Simulation summary

The (110) surface of Y4Au5In (P4/mmm) (5.0 Å film) was studied in HSE03, where its work function φ equals 3.4 eV.

Within HSE12s, bismuth substituting for antimony in Hf2Sb (I4/mmm, #139) (1-in-16 replacement) is found to have a near-Fermi-level density of states (DOS, window half-width ≈ 0.4 eV) of 0.581 states/eV per atom.

Within HSE06, the (100) surface of Ga3MgBa (I-4m2, #119) (11.3 Å slab) is found to have a near-Fermi-level density of states (DOS, window half-width ≈ 0.2 eV) of 0.352 states/eV per atom.

The (110) surface of ScHf4Rh5 (P4/mmm) (6.9 Å film) was studied in LDA, where its work function φ equals 3.9 eV.

Within r2SCAN+D3(BJ), MoTa4 (I4/m, #87) is found to have a formation energy from the elements of -0.1 eV/atom.

Pt3RhZr2Si4 (P-4m2, #115) was studied in HSE06, where its near-Fermi-level density of states (DOS, window half-width ≈ 0.4 eV) equals 0.163 states/eV per atom.

Within HSE06, a neutral Sc vacancy (4-fold site) in Sc6RuCo (I4/mmm) (32-atom cell) is found to have a near-Fermi-level density of states (DOS, window half-width ≈ 0.4 eV) of 0.546 states/eV per atom, a spin polarisation in the vicinity of the Fermi level of 48.22 % and a maximum local spin moment of 1.598 μ_B.

NiRu2Nb (P4/mmm, #123) was studied in r²SCAN, where its near-Fermi-level density of states (DOS, window half-width ≈ 0.4 eV) equals 0.780 states/eV per atom.

Within MACE-MPA-0 (machine-learned potential), neutral aluminum on the gallium site in a sheet of AlGaSe3 (supercell size: 60 atoms, reference: pure elements) is found to have a ΔE_f of -0.7 eV.

The (100) surface of Ga2InAs2Sb (I-4m2, #119) (8.4 Å slab) was studied in optPBE-vdW (remark: doubtful: it includes the strain energy of another functional's geometry), where its E_surf equals 0.6 J m⁻².

BeZnTe2 (Pmc21) was studied in PBEsol, where its volume per atom equals 25 Å³/atom.

The (0001) surface of VPt3 (P63/mmc) (8.9 Å film) was studied in PBEsol, where its work function φ equals 5.4 eV.